Computed values

PBEsol + SOC gives AlB2-type HfB<sub>2</sub> (space group P6/mmm, #191) a median phonon energy weighted by contribution to the resistivity at 77 K of 21 meV.
r2SCAN predicts that Nb2W3Mo2 (space group R-3m) has a median phonon energy weighted by contribution to the resistivity at 77 K of 20 meV.